First-principles data

formula & space group & system & functional & result & lab value \\
\hline
GeBiSbTe4 & R3m & - & r2SCAN & theoretical largest gap near E$_{F}$ 0.344 eV; theoretical gap between the highest occupied and lowest unoccupied levels 0.344 eV & GeBiSbTe4 (trigonal, R-3m): band gap 0.2 eV \\
Zn3STe2 & Cm & - & GLLB-SC & average electron effective mass 0.13 m_e & - \\
hexagonal CdSe & - & (10$\bar{1}$0) surface, 11.4 Å thick & PBE & theoretical electronic band gap 1.13 eV & bulk CdSe (P63mc): band gap 1.7 eV (300 K) \\
CuGaSe$_{2}$ & No. 156 & substitutional Sn on the Ga site (Sn$_{\mathrm{Ga}}$), 1-in-9 replacement & PBEsol & DOS near E$_{F}$ (about ±0.4 eV) 0.161 states/eV per atom & - \\